First-principles data

ZnEt2 adsorbed on bare β-Mo2N(001), coverage 0.69 per nm², intact; vdW-DF2 (remark: the same calculation in r2SCAN+rVV10 missed its lab check; the surface is metastable, as it has a lower form; at best metastable, as a reacted form is lower in r2SCAN+rVV10); adsorbate binding energy Eb (more negative = stronger binding) -1.19 eV
homonuclear pair of neutral tantalum atoms in isolation, lowest electronic state found, the interaction energy over the bare nuclei's repulsion; scalar-relativistic r²SCAN (remark: not checked against measurements); screening function χ at an internuclear separation of 0.9 Å 0.00509; screening function χ at an internuclear separation of 1 Å 0.00332
acac* + H2O* → Hacac* + OH* on Rh(111), Hacac: acetylacetone (enol), acac: acetylacetonate; rev-vdW-DF2 (remark: this method missed its lab check; the saddle is mainly another motion than the bond's breaking); activation energy relative to the separately adsorbed reactants 0.28 eV
MeOH adsorbed on hydroxylated anatase TiO2(001), with 4.7 terminal OH per nm², coverage 0.78 per nm², intact; HSE06-D3//r²SCAN+rVV10 (remark: not checked against measurements; the real surface's reconstruction is left out); adsorbate binding energy Eb (more negative = stronger binding) -0.84 eV
neutral Be atom interacting with a neutral Tc atom in vacuum, lowest electronic state found, relative to the separate atoms; scalar-relativistic PBE0 (remark: not checked against measurements); interaction potential at an internuclear distance of 1.4 Å 3.631 eV; interaction potential at an internuclear distance of 1.5 Å 1.682 eV; interaction potential at an internuclear distance of 1.6 Å 0.368 eV; interaction potential at an internuclear distance of 1.8 Å -0.943 eV; interaction potential at an internuclear distance of 2 Å -1.221 eV
one Fe atom on free-standing monolayer h-BN with a single B vacancy whose 3 rim atoms are replaced by O; rev-vdW-DF2 on r²SCAN+rVV10 geometries (remark: not checked against measurements; assumes that the spin changes freely); ΔE‡ for passage through the sheet, relative to the landing site 1.62 eV
4H-carborundum, Fe_Si, 4H polytype, charge -1, spin 5/2, on the hexagonal site of Si, about C3v symmetry, nucleus: Si with 4 C at 1.85 to 1.90 Å, 3.08 Å from the atom with the most spin, mean of 3 alike; DD-PBE0 on HSE06 geometries; spin-up minus spin-down electron count in the atom's Voronoi cell 0.022 electrons
gaseous ZnHI, name: hydridoiodozinc; r²SCAN-D4//ωB97X-D3(BJ) (remark: not checked against measurements); ionisation energy (vertical) 9.75 eV; adiabatic ionisation energy 9.62 eV; adiabatic electron affinity (EA_a) 0.61 eV
AlMe2Cl adsorbed on Ru(0001), with a full layer of H in fcc hollows, coverage 0.99 per nm², intact; r²SCAN+rVV10; net Bader charge of the adsorbate -0.01 e; ΔWF on adsorption 0.21 eV
amorphous InGaZnO4 (cooled at 3 K/ps), O atom (bonded to 1 In, 1 Ga and 2 Zn; 3.11 Å from the defect) at interstitial H (charge +1; as a hydroxyl; nearest metals In at 2.6 Å, Zn at 2.6 Å, In at 2.6 Å, Ga at 2.7 Å and Zn at 2.9 Å); r2SCAN (remark: such values missed their lab check; a learned potential made the glass; includes a lasting rearrangement of the glass); ¹⁷O quadrupolar coupling constant C_Q 2.08 MHz; asymmetry ηQ of the quadrupole coupling tensor 0.19
SiH overlayer on W(110), 1.14 nm² cell; RPBE//rev-vdW-DF2; E_f per adsorbate at 14.1 nm⁻² (average, referenced to SiH4(g) and H2(g)) -0.69 eV
gaseous Bi(SH)3, name: tris(sulfanyl)bismuth; binary-encounter-Bethe (BEB) theory on Hartree-Fock orbitals with an ωB97M-V threshold (remark: not checked against measurements); 10 eV total electron ionisation (EI) cross-section 0.194 Å²; 12 eV total electron ionisation (EI) cross-section 1.45 Å²; 15 eV total electron ionisation (EI) cross-section 4.18 Å²; 20 eV total electron ionisation (EI) cross-section 8.41 Å²; 30 eV total electron ionisation (EI) cross-section 13.3 Å²; 50 eV total electron ionisation (EI) cross-section 16.4 Å²
amorphous Si3N4 with 4.3 NH2 and 4.3 NH per nm², band of the antisymmetric N-H stretch of weakly hydrogen-bonded NH2 bonded to Si (mixed with the symmetric N-H stretch of hydrogen-bonded NH2 bonded to Si; one mode per cell), 1.2 nm² cell; rev-vdW-DF2 (remark: one small patch, and a learned potential made the glass); bond length averaged over the stretching bonds 1.026 Å
low-cristobalite SiO2 (101) facet terminated by single silanols at 4.9/nm², surface O atom (bonded to 2 Si, and to La of the adsorbate; 1.7 Å below the adsorbate-free surface's top heavy atom) beside the adsorbed product of the step La-O-H* + Hf(NMe2)4 → La-O-Hf(NMe2)3* + HNMe2 (earlier: LaCp3 binds at O-H and loses Cp as CpH, then H2O replaces the grafted group's Cp with OH, releasing CpH (twice)), coverage 0.61 per nm²; r²SCAN ΔSCF on r²SCAN+rVV10 geometries (remark: its lab check passed, but had no case like this; the product may have lower forms); O 1s XPS peak position on a binding-energy scale zeroed at the adsorbate-free surface's vacuum level and calibrated with one measured line 538.15 eV; ΔBE(O 1s) vs. the substrate peak 0.18 eV; ΔBE_initial(O 1s) vs. substrate peak 0.40 eV; O 1s core-level shift from the substrate line (final-state part only) -0.22 eV
the reaction CH3N(C)CHCH* → CH3N(C)CHC* + H* on Al/Co-terminated CoAl(110); optB88-vdW//rev-vdW-DF2 (remark: the same calculation in rev-vdW-DF2 missed its lab check; the program warned about an electronic state); forward activation barrier from the adsorbed reactant 0.27 eV
electron-impact cracking of ZrF4(PH3) gas to ZrF4⁺ + PH3 + 2e⁻; r²SCAN-D4//ωB97X-D3(BJ) (remark: not checked against measurements); minimum energy thermochemically required for the reaction at 0 K 13.83 eV